First-principles data

The reaction PH3 → PH2* + H* (with the H going to the surface's O) on amorphous Al2O3 surface bearing 7.2 OH groups per nm² (A = 1.11 nm², P = 10 Pa) was studied in transition-state theory on optB88-vdW//r2SCAN+rVV10 (remark: r2SCAN+rVV10 missed its lab check on sticking probabilities; includes a surface proton's move; one patch of a glass that a learned potential made; other bonds change too; the slab has a lower form), where its Arrhenius activation energy of the reaction from the adsorbed state at 250 °C equals 1.33 eV, its log10 of the forward rate constant from the adsorbed state (s⁻¹) at 250 °C equals -0.5 and its base-10 logarithm of the per-site forward rate in s⁻¹ at 250 °C, assuming no reverse reaction equals -7.0.